First-principles data

Formula	Space group	System	Theory	Remark	Result
Σ17 (410)[001] symmetric tilt grain boundary in fcc Cu	-	T = 0 K, tension ⊥ GB, fixed transverse cell, 54-site bicrystal, min. width 3.6 Å, GB–GB distance 12 Å, E_cut = 450 eV	DFT (PBEsol)	not checked against measurements; usually a few % past an instability	ideal tensile strength (maximum normal stress) 16.6 GPa
aluminum nitride	No. 186	ordered alloy formed by replacing 1 out of every 8 N atoms with Te, wurtzite phase, neutral Al8N7Te cell with P3m1 symmetry, under uniaxial tensile stress in the [0001] direction	DFT (r2SCAN)	not checked against measurements; the structure may change to another form before the highest stress; earlier instabilities weren't tested; the guest probably rearranges at a first, lower peak	ideal tensile strength (a later, higher peak of the true stress) 24.7 GPa
gallium antimonide	No. 216	under [110] uniaxial tensile stress	HSE06 on r²SCAN geometries	the same calculation in r2SCAN missed its lab check; a rough estimate, from a coarse k-mesh	estimated ideal tensile strength σ_ideal at the r2SCAN peak-stress strain 9.85 GPa
ruthenium	No. 225	tensile axis [111], superimposed isotropic tension held at 2 GPa, remaining stresses relaxed, with the hydrostatically expanded crystal as the stress and strain reference	DFT (PBEsol)	not checked against measurements; in r2SCAN an instability sets in before the peak	ideal tensile strength σ_ideal at the first Cauchy stress maximum 52.8 GPa; engineering tensile strain at peak stress 20 %
molybdenum	No. 229	ordered alloy formed by replacing 1 out of every 16 Mo atoms with In, neutral Mo15In supercell, space group Pm-3m, uniaxial tension along [100], transverse stresses relaxed	DFT (PBEsol)	not checked against measurements; earlier instabilities weren't tested	ideal tensile strength σ_ideal at the first Cauchy stress maximum 22.5 GPa; engineering tensile strain at peak stress 11.2 %; Δσ_ideal/σ_ideal(pure host) -25.5 %